DFT results

formula  symmetry  case  theory  result
La8Ge5Te  I-4  Pb-for-Ge substitution (site 1 of 2), substituted fraction x = 1/10  r2SCAN  DOS near EF (about ±0.4 eV) 0.698 states/eV per atom
TaC  I4/mmm  B-for-C substitution, -1.6% (001) epitaxial strain, dopant fraction 1/16  PBEsol  DOS near EF (about ±0.4 eV) 0.310 states/eV per atom
MoVS3Te  P3m1  Sb-for-Mo substitution (3-fold site), substituted fraction x = 1/6  LDA  DOS near EF (about ±0.4 eV) 0.508 states/eV per atom; near-EF spin polarization -15.17 %; net spin magnetic moment per cell 3.852 μ_B; max. atomic spin moment ms 0.676 μ_B
SrCo2C2  I4/mmm  Mn-for-Co substitution, substituted fraction x = 1/10  r2SCAN  DOS near EF (about ±0.4 eV) 0.342 states/eV per atom